First-principles data

| compound | space group | case | theory | result |
|---|---|---|---|---|
| Sr2BN2F | Pnma | fluorine vacancy defect | DD-RSH-CAM | (0/1+) charge transition level above the VBM 3.18 eV; (0/1+) charge transition level below the CBM 1.83 eV; (1−/0) charge transition level above the VBM 4.34 eV; (1−/0) charge transition level below the CBM 0.67 eV |
| ordered Cu2Cd0.5Zn0.5SnS4(110) surface | P-42m | top layer half a plane of Cu4S4, then CdZnSn2S4, from the bulk band edges | DFT-r2SCAN | conduction band minimum below the vacuum level 5.09 eV |
| marcasite FeTe2 | Pnnm | Br on Te's site, in the growth that favours it most | r2SCAN with HSE06 band edges | formation energy at the VBM for charge state +1 1.40 eV; formation energy at the VBM for charge state 0 1.73 eV; formation energy at the VBM for charge state -1 2.52 eV |
| RuGaCa2O6(001) surface | P2_1/c | top layer 2 O, then GaRu, from the bulk band edges | DFT-r2SCAN | IP 6.14 eV |